Computed values

Al₃Ru₂ in I4/mmm by r2SCAN → lattice parameter a 3.078 Å, cell length c 14.27 Å, calculated density 6.954 g cm⁻³, mean nearest-neighbour distance 2.540 Å
21R-SiC, at 6 GPa by LDA → calculated minimum direct energy gap 2.975 eV [experiment: SiC (3C, F-43m) at ambient pressure: smallest direct gap = 6.0 eV (298 K)]
PtRh₅ in Cmmm by AM05 (remark: doubtful: it includes the strain energy of another functional's geometry) → ΔHf -0.01 eV per atom
SrNiCl6 in R-3 by PBEsol → ΔHf -1.15 eV per atom
PbSnOs in Ima2 by PET-OMat-S (machine-learned potential) (remark: without LO-TO splitting) → highest-frequency Γ mode without LO–TO splitting 167 cm-1
PdGe in F4̄3m by optB88-vdW → density of states within about 0.2 eV of the Fermi energy 0.490 states/eV per atom, average vF 8.671 10⁵ m/s, energy relative to the Pnma phase 384.0 meV atom⁻¹
In₂AuNi₅ in I4/mmm, on the lattice of CoNi5In2 by SevenNet-l3i5 (machine-learned potential) → elastic stiffness constant C44 82.22 GPa, Poisson's ratio (Voigt–Reuss–Hill average) 0.362, speed of sound (longitudinal, polycrystalline) 4.981 km/s, aggregate shear-wave velocity VS 2.318 km/s, θD^el 330.0 K
chlorothiazide form I (C₇H₆ClN₃O₄S₂) by rVV10 (remark: doubtful: the cell isn't fully relaxed) → ΔHf -0.35 eV per atom